First-principles data

compound; space group; system; method; remark; highest zone-center phonon [cm⁻¹]
L12 Pd3Ti; #221; +3% uniaxial strain along [111]; CHGNet 0.3.0 (machine-learned potential); without LO-TO splitting; 163
NaBeP; P4/nmm; -; DFT-HSE06; without LO-TO splitting; 611
NbRb2CsSe3Te; #8; -; PET-OMat-S (machine-learned potential); without LO-TO splitting; 309
CsRb2KH4; Cmmm; -; rev-vdW-DF2; without LO-TO splitting; 735
TiLi2K2Te4; #21; -; DFT-r2SCAN; without LO-TO splitting; 383
GeSi5C5Sn; P3m1; -; GFN1-xTB (tight binding); without LO-TO splitting; 834
ScBi3Se3Te3; #160; -; PET-MAD-S 1.6+D3(BJ) (machine-learned potential); without LO-TO splitting; 238
RbTe; #55; -; PET-OMAD-S (machine-learned potential); without LO-TO splitting; 156
Ga2AlAs3; I-4m2; -1% biaxial strain in the (001) plane; DFT-r2SCAN; without LO-TO splitting; 387
CoTiGe; #194; on the lattice of MnCoGe; DFT-PBEsol; without LO-TO splitting; 418
PbPtS2Se; #12; on the lattice of PtGeS2Se; r2SCAN+rVV10; "doubtful: a control may not isolate what it is meant to, or may not be quite as described; without LO-TO splitting"; 382
PtMgSi; #216; -; HSE12; without LO-TO splitting; 308